Computed values

Formula, System, Method, Remark, NQCC C_Q for ¹⁷O [MHz], Quadrupolar asymmetry parameter η_Q
amorphous ternary oxide containing gallium and zinc in a mole ratio of 1 to 1, "O atom (bonded to 2 Ga and 1 Zn at 1.82 to 1.95 Å), quenched, defect-free, sample ID 3", DFT (r2SCAN), such values missed their lab check; a learned potential made the glass, 4.01, 0.55